formula, system, theory, remark, result
the gas-phase ligand exchange Ni(acac)2 + SiH(CH3)3 → NiH(acac) + Si(CH3)3(OC(CH3)(CHC(CH3)(O))), acac: acetylacetonate, transition-state theory with Eckart tunneling on ωB97M-V//ωB97X-D3(BJ), not checked against measurements; a ground state's spin is unsure, log₁₀ of the rate coefficient in cm³ molecule⁻¹ s⁻¹ at 100 °C in the high-pressure limit -25.9; log₁₀ of the rate coefficient in cm³ molecule⁻¹ s⁻¹ at 200 °C in the high-pressure limit -23.8; log₁₀ of the rate coefficient in cm³ molecule⁻¹ s⁻¹ at 300 °C in the high-pressure limit -22.4; log₁₀ of the rate coefficient in cm³ molecule⁻¹ s⁻¹ at 400 °C in the high-pressure limit -21.5
gas-phase reaction TiBr3Cl + HCl → TiBr2Cl2 + HBr, -, transition-state theory with Eckart tunneling on PW6B95-D3(BJ)//ωB97X-D3(BJ), the same calculation in ωB97M-V missed its lab check on rates, log₁₀ of the rate coefficient in cm³ molecule⁻¹ s⁻¹ at 100 °C in the high-pressure limit -20.4; log₁₀ of the rate coefficient in cm³ molecule⁻¹ s⁻¹ at 200 °C in the high-pressure limit -18.7; log₁₀ of the rate coefficient in cm³ molecule⁻¹ s⁻¹ at 300 °C in the high-pressure limit -17.6; log₁₀ of the rate coefficient in cm³ molecule⁻¹ s⁻¹ at 400 °C in the high-pressure limit -16.7
gas-phase reaction Zr(NH2)Cl3 + NH3 → Zr(NH2)2Cl2 + HCl, -, transition-state theory with Eckart tunneling on r²SCAN-D4//ωB97X-D3(BJ), the same calculation in ωB97M-V missed its lab check on rates; a lower saddle may exist, log₁₀ of the rate coefficient in cm³ molecule⁻¹ s⁻¹ at 100 °C in the high-pressure limit -25.2; log₁₀ of the rate coefficient in cm³ molecule⁻¹ s⁻¹ at 200 °C in the high-pressure limit -22.7; log₁₀ of the rate coefficient in cm³ molecule⁻¹ s⁻¹ at 300 °C in the high-pressure limit -21.1; log₁₀ of the rate coefficient in cm³ molecule⁻¹ s⁻¹ at 400 °C in the high-pressure limit -19.9
the gas-phase protolysis Pt(CH3)3Cp + HBr → Pt(CH3)2CpBr + CH4, -, transition-state theory with Eckart tunneling on ωB97M-V//ωB97X-D3(BJ), this method missed its lab check on rates, log₁₀ of the rate coefficient in cm³ molecule⁻¹ s⁻¹ at 100 °C in the high-pressure limit -28.5; log₁₀ of the rate coefficient in cm³ molecule⁻¹ s⁻¹ at 200 °C in the high-pressure limit -25.5; log₁₀ of the rate coefficient in cm³ molecule⁻¹ s⁻¹ at 300 °C in the high-pressure limit -23.4; log₁₀ of the rate coefficient in cm³ molecule⁻¹ s⁻¹ at 400 °C in the high-pressure limit -22.0
gas-phase reaction SiBr2(OH)2 + H2O → SiBr(OH)3 + HBr, -, transition-state theory with Eckart tunneling on CCSD(T)//ωB97X-D3(BJ), "the same calculation in ωB97M-V missed its lab check on rates; part of the path wasn't followed, so the barrier may be higher; its basis overbinds saddles with such heavy atoms, so the barrier is probably too low", log₁₀ of the rate coefficient in cm³ molecule⁻¹ s⁻¹ at 100 °C in the high-pressure limit -22.7; log₁₀ of the rate coefficient in cm³ molecule⁻¹ s⁻¹ at 200 °C in the high-pressure limit -20.9; log₁₀ of the rate coefficient in cm³ molecule⁻¹ s⁻¹ at 300 °C in the high-pressure limit -19.8; log₁₀ of the rate coefficient in cm³ molecule⁻¹ s⁻¹ at 400 °C in the high-pressure limit -18.9
O-transfer channel of the gas-phase RhH(PF3)3 + N2O reaction leading to RhH(O)(PF3)3 + N2, -, transition-state theory with Eckart tunneling on ωB97M-V//ωB97X-D3(BJ), "this method missed its lab check on rates; needs a change of spin, so may be far slower; a far lower saddle may exist", "log10 k_HPL (singlet pathway, T = 100 °C, k in cm³/molecule/s) -37.2; log10 k_HPL (singlet pathway, T = 200 °C, k in cm³/molecule/s) -32.1; log10 k_HPL (singlet pathway, T = 300 °C, k in cm³/molecule/s) -28.7; log10 k_HPL (singlet pathway, T = 400 °C, k in cm³/molecule/s) -26.3"
insertion SiH(CH3)3(g) + SiCl2(g) → CH3Si(CH3)2SiHCl2(g), -, transition-state theory with Eckart tunneling on r²SCAN-D4//ωB97X-D3(BJ), the same calculation in ωB97M-V missed its lab check on rates; may be far slower at low pressure, log₁₀ of the rate coefficient in cm³ molecule⁻¹ s⁻¹ at 100 °C in the high-pressure limit -18.6; log₁₀ of the rate coefficient in cm³ molecule⁻¹ s⁻¹ at 200 °C in the high-pressure limit -17.8; log₁₀ of the rate coefficient in cm³ molecule⁻¹ s⁻¹ at 300 °C in the high-pressure limit -17.2; log₁₀ of the rate coefficient in cm³ molecule⁻¹ s⁻¹ at 400 °C in the high-pressure limit -16.7
bimolecular gas-phase exchange CoCl2 + Si2H6 → CoHCl + SiH3SiH2Cl, -, transition-state theory with Eckart tunneling on PW6B95-D3(BJ)//ωB97X-D3(BJ), not checked against measurements, log₁₀ of the rate coefficient in cm³ molecule⁻¹ s⁻¹ at 100 °C in the high-pressure limit -19.5; log₁₀ of the rate coefficient in cm³ molecule⁻¹ s⁻¹ at 200 °C in the high-pressure limit -18.2; log₁₀ of the rate coefficient in cm³ molecule⁻¹ s⁻¹ at 300 °C in the high-pressure limit -17.4; log₁₀ of the rate coefficient in cm³ molecule⁻¹ s⁻¹ at 400 °C in the high-pressure limit -16.7
the gas-phase ligand exchange MoO2(acac)2 + BH3 → MoH(O)2(acac) + BH2OC(CH3)(CHC(CH3)(O)), acac: acetylacetonate, transition-state theory with Eckart tunneling on r²SCAN-D4//ωB97X-D3(BJ) (ωB97X-V for some structures), "not checked against measurements; overstated, as the saddle lies below the reactants", log₁₀ of the rate coefficient in cm³ molecule⁻¹ s⁻¹ at 100 °C in the high-pressure limit -14.6; log₁₀ of the rate coefficient in cm³ molecule⁻¹ s⁻¹ at 200 °C in the high-pressure limit -14.3; log₁₀ of the rate coefficient in cm³ molecule⁻¹ s⁻¹ at 300 °C in the high-pressure limit -14.1; log₁₀ of the rate coefficient in cm³ molecule⁻¹ s⁻¹ at 400 °C in the high-pressure limit -14.0
"gas-phase abstraction by CH3 from Sc(N(CH3)2)3, giving Sc(CH3NCH2)(N(CH3)2)2 + CH4", -, transition-state theory with Eckart tunneling on ωB97M-V//ωB97X-D3(BJ), not checked against measurements, log₁₀ of the rate coefficient in cm³ molecule⁻¹ s⁻¹ at 100 °C in the high-pressure limit -14.5; log₁₀ of the rate coefficient in cm³ molecule⁻¹ s⁻¹ at 200 °C in the high-pressure limit -14.2; log₁₀ of the rate coefficient in cm³ molecule⁻¹ s⁻¹ at 300 °C in the high-pressure limit -13.9; log₁₀ of the rate coefficient in cm³ molecule⁻¹ s⁻¹ at 400 °C in the high-pressure limit -13.8
gas-phase ligand exchange Ti(N(CH3)2)3Cp + Si2H6 → TiH(N(CH3)2)2Cp + CH3N(CH3)SiH2SiH3, -, transition-state theory with Eckart tunneling on ωB97M-V//ωB97X-D3(BJ), not checked against measurements, log₁₀ of the rate coefficient in cm³ molecule⁻¹ s⁻¹ at 100 °C in the high-pressure limit -24.0; log₁₀ of the rate coefficient in cm³ molecule⁻¹ s⁻¹ at 200 °C in the high-pressure limit -22.3; log₁₀ of the rate coefficient in cm³ molecule⁻¹ s⁻¹ at 300 °C in the high-pressure limit -21.2; log₁₀ of the rate coefficient in cm³ molecule⁻¹ s⁻¹ at 400 °C in the high-pressure limit -20.5
gas-phase abstraction Mo((CH3)3CN)2(N(CH3)2)2 + CH3 → Mo(CH3C(CH2)(CH3)N)((CH3)3CN)(N(CH3)2)2 + CH4, -, transition-state theory with Eckart tunneling on PBE0-D3(BJ)//ωB97X-D3(BJ), not checked against measurements, log₁₀ of the rate coefficient in cm³ molecule⁻¹ s⁻¹ at 100 °C in the high-pressure limit -17.8; log₁₀ of the rate coefficient in cm³ molecule⁻¹ s⁻¹ at 200 °C in the high-pressure limit -17.0; log₁₀ of the rate coefficient in cm³ molecule⁻¹ s⁻¹ at 300 °C in the high-pressure limit -16.4; log₁₀ of the rate coefficient in cm³ molecule⁻¹ s⁻¹ at 400 °C in the high-pressure limit -15.9